{"compound": "amorphous indium zinc oxide with an atomic In:Zn ratio of 1:5", "system": "Zn atom (neighbours O at 1.97, 1.98 and 2.01 Å; H at 1.58 Å; nearest metal Zn at 2.72 Å; 1.58 Å from the defect) at interstitial H (charge -1; as H on metal; nearest metals Zn at 1.6 Å, Zn at 1.8 Å, Zn at 2.2 Å, Zn at 3.3 Å and Zn at 3.3 Å)", "method": "LAK on r2SCAN geometries", "remark": "such values missed their lab check; a learned potential made the glass; usually not the lowest form at this charge; includes a lasting rearrangement of the glass", "C_Q (e²qQ/h) of ⁶⁷Zn [MHz]": -19.7, "electric field gradient asymmetry parameter": 0.34}
{"compound": "amorphous gallium zinc oxide with an atomic Ga:Zn ratio of 1:2", "system": "Zn atom (bonded to 4 O; 3.92 Å from the defect) at an O vacancy (charge 0; the missing O was bonded to 1 Ga and 3 Zn; nearest metals Zn at 1.4 Å, Ga at 1.7 Å, Zn at 2.5 Å, Zn at 2.7 Å and Zn at 2.8 Å)", "method": "LAK on r2SCAN geometries", "remark": "such values missed their lab check; a learned potential made the glass", "C_Q (e²qQ/h) of ⁶⁷Zn [MHz]": 30.7}
{"compound": "amorphous gallium zinc oxide with an atomic Ga:Zn ratio of 1:5", "system": "Zn atom (bonded to 3 O and 1 H; to 5 O without the defect; 1.68 Å from the defect) at an O vacancy holding two H (charge 0; as two H on metals; the missing O was bonded to 1 Ga and 3 Zn; nearest metals Ga at 1.6 Å, Zn at 2.1 Å, Zn at 2.2 Å, Zn at 3.0 Å and Zn at 3.5 Å)", "method": "r2SCAN", "remark": "such values missed their lab check; a learned potential made the glass; includes a lasting rearrangement of the glass", "C_Q (e²qQ/h) of ⁶⁷Zn [MHz]": -23.0, "electric field gradient asymmetry parameter": 0.34}
{"compound": "amorphous indium zinc oxide with an atomic In:Zn ratio of 1:2", "system": "Zn atom (bonded to 3 O; to 4 O without the defect; 1.59 Å from the defect) at an O vacancy with one H 2.9 Å away (charge -1; as H on metal; the missing O was bonded to 4 Zn; the metals nearest to the vacant site are Zn at 1.5 Å, Zn at 1.6 Å, Zn at 1.8 Å, Zn at 2.3 Å and Zn at 3.2 Å)", "method": "r2SCAN", "remark": "such values missed their lab check; a learned potential made the glass; it may ionize in a larger cell; metals trap two of the electrons, and in HSE06 such forms are almost never as stable as charge +1", "C_Q (e²qQ/h) of ⁶⁷Zn [MHz]": -16.5, "electric field gradient asymmetry parameter": 0.21}